DFT results

Q: What does DFT (r2SCAN) give for Y3Cu7Zn2 (C2/m)?
A: The N(E) within ~0.4 eV of E_F is 0.539 states/eV per atom.

Task: estimate the DFT (LDA) result for Ni3Pd3AgBi (Amm2).
Answer: N(E) within ~0.4 eV of E_F 1.153 states/eV per atom and largest atomic spin magnetic moment 0.012 μ_B

Q: What does LAK give for RuRhPt2Co2Al6 (I4mm)?
A: The N(E) within ~0.4 eV of E_F is 0.267 states/eV per atom, the spin polarization around the Fermi energy is 20.23 % and the largest atomic spin magnetic moment is 0.965 μ_B.

Q: What does DFT (r2SCAN) give for a neutral Ru vacancy in RuRhAl2 (Fm-3m) (32-atom cell) (remark: doubtful)?
A: The N(E) within ~0.4 eV of E_F is 0.346 states/eV per atom.

Task: estimate the hybrid DFT (HSE06) result for Al substituting for Ge (4-fold site) in La2Zn4SnGe3 (C222) (1 in 9).
Answer: N(E) within ~0.4 eV of E_F 0.323 states/eV per atom

Task: estimate the mTASK result for Mn4AlSnC2 (P-6m2) (remark: not the ground state).
Answer: N(E) within ~0.4 eV of E_F 0.395 states/eV per atom, spin polarization around the Fermi energy 9.67 % and largest atomic spin magnetic moment 3.437 μ_B

Task: estimate the DFT (LDA) result for the point defect Pt_Pd (site 2 of 4) in Pd9Ni2Te (P4/mmm) (1 in 18).
Answer: N(E) within ~0.4 eV of E_F 1.445 states/eV per atom, spin polarization around the Fermi energy -23.47 %, M_tot per cell 4.271 μ_B and largest atomic spin magnetic moment 0.611 μ_B

Task: estimate the rSCAN result for V14PdIr (Pm-3m) (remark: doubtful: the average over energy may be far from the value at the Fermi level itself, and can even change the other way).
Answer: N(E) within ~0.4 eV of E_F 1.161 states/eV per atom

Task: estimate the optPBE-vdW result for CaCoPdGe2 (I-4m2).
Answer: N(E) within ~0.4 eV of E_F 0.616 states/eV per atom, spin polarization around the Fermi energy -2.35 % and largest atomic spin magnetic moment 0.787 μ_B

Task: estimate the DFT (PBEsol) result for a neutral Ir-on-Fe antisite (next to 4 Fe and 4 Ir) in TiFe2Ir (F-43m) (32-atom cell).
Answer: N(E) within ~0.4 eV of E_F 0.639 states/eV per atom, spin polarization around the Fermi energy -18.45 %, M_tot per cell 37.14 μ_B and largest atomic spin magnetic moment 2.889 μ_B

Q: What does DFT (PBEsol) give for the point defect As_Si (site 1 of 3) in Mn11Si5 (Pm-3m) (1 in 10) (remark: doubtful)?
A: The N(E) within ~0.4 eV of E_F is 0.976 states/eV per atom, the spin polarization around the Fermi energy is 54.39 %, the M_tot per cell is 4.312 μ_B and the largest atomic spin magnetic moment is 2.238 μ_B.

Q: What does r2SCAN+rVV10 give for MnAl5 (P21/m)?
A: The N(E) within ~0.4 eV of E_F is 0.501 states/eV per atom.

Task: estimate the DFT (PBEsol) result for the point defect Li_Zn in Ag3ZnIn3 (P63/mmc) (1 in 4) (remark: doubtful).
Answer: N(E) within ~0.4 eV of E_F 0.321 states/eV per atom

Task: estimate the revTPSS result for the point defect V_Si[0] in TiIrSi (Pnma) (24-atom cell) (remark: doubtful: the average over energy may be far from the value at the Fermi level itself, and can even change the other way).
Answer: N(E) within ~0.4 eV of E_F 0.631 states/eV per atom

Q: What does v2-sregTM give for the point defect V_C[0] (next to 3 Mo and 3 Ta) in Ta3MoC2 (P3m1) (24-atom cell)?
A: The N(E) within ~0.4 eV of E_F is 0.495 states/eV per atom.

Q: What does r2SCAN+rVV10 give for the point defect Cd_Mg in MgNbGa2 (P4/mmm) (1 in 8)?
A: The N(E) within ~0.4 eV of E_F is 0.474 states/eV per atom.

Task: estimate the DFT (PBEsol) result for the point defect In_Hg in Cu2HgSiSeTe3 (Cm) (1 in 4).
Answer: N(E) within ~0.4 eV of E_F 0.122 states/eV per atom

Task: estimate the DFT (r2SCAN) result for the point defect Cd_In (site 2 of 3) in ordered Mg0.5Zn1.5LaIn2 (C222) (1 in 12).
Answer: N(E) within ~0.4 eV of E_F 0.341 states/eV per atom

Task: estimate the DFT (PBEsol) result for W substituting for Nb in NbSi2 (P3112) (1 in 9).
Answer: N(E) within ~0.4 eV of E_F 0.326 states/eV per atom

Task: estimate the mBEEF result for the point defect Sn_Si (12-fold site) in Cr2Nb2C3Si (P3m1) (16.7% Sn).
Answer: N(E) within ~0.4 eV of E_F 0.408 states/eV per atom, spin polarization around the Fermi energy 19.86 %, M_tot per cell 26.58 μ_B and largest atomic spin magnetic moment 2.452 μ_B

Task: estimate the DFT (r2SCAN) result for MgSnS2 (Pmmm).
Answer: N(E) within ~0.4 eV of E_F 0.048 states/eV per atom

Q: What does DFT (r2SCAN) give for the point defect Ti_Mo in A15 Mo3Al (1 in 24)?
A: The N(E) within ~0.4 eV of E_F is 0.409 states/eV per atom.

Q: What does N12 give for MoPt2-type WPt2?
A: The N(E) within ~0.4 eV of E_F is 0.528 states/eV per atom.

Q: What does HSEsol give for CoPdSb2 (P-3m1)?
A: The N(E) within ~0.4 eV of E_F is 0.432 states/eV per atom.

Q: What does hybrid DFT (HSE06) give for the point defect V_Al[0] (next to 7 Al, 3 Rh and 1 Ti) in TiRh2Al8 (Immm) (33-atom cell)?
A: The N(E) within ~0.4 eV of E_F is 0.326 states/eV per atom.

Q: What does DFT (r2SCAN) give for the point defect Zn_Mo in MoN (P3m1) (1 in 18)?
A: The N(E) within ~0.4 eV of E_F is 0.500 states/eV per atom.

Task: estimate the DFT (PBEsol) result for Au substituting for Pd in Mg2YPd (Cmcm) (1 in 6).
Answer: N(E) within ~0.4 eV of E_F 0.569 states/eV per atom

Q: What does DFT (PBEsol) give for a neutral Y vacancy (next to 3 S and 3 Te) in Y3Te2S2 (P-1) (35-atom cell) (remark: doubtful: it relaxed to a cell whose proportions differ from the given one's by over 8%)?
A: The N(E) within ~0.4 eV of E_F is 0.195 states/eV per atom.

Task: estimate the DFT (PBEsol) result for HfAu4 (Fmmm) (remark: doubtful: it relaxed to a cell whose proportions differ from the given one's by over 8%).
Answer: N(E) within ~0.4 eV of E_F 0.400 states/eV per atom

Q: What does DFT (r2SCAN) give for the point defect Cu_Ru in RuIr3Co3 (P63/m) (1 in 4)?
A: The N(E) within ~0.4 eV of E_F is 1.014 states/eV per atom, the spin polarization around the Fermi energy is -3.07 % and the largest atomic spin magnetic moment is 1.988 μ_B.

Q: What does SCAN give for the point defect As_P (next to 3 Ir and 6 Mg) in MgIrP (P-62m) (11.1% As)?
A: The N(E) within ~0.4 eV of E_F is 0.230 states/eV per atom.

Task: estimate the PBEsol+SOC result for the point defect In_Ge in Hf2Ge (I4/mcm) (1 in 8).
Answer: N(E) within ~0.4 eV of E_F 0.529 states/eV per atom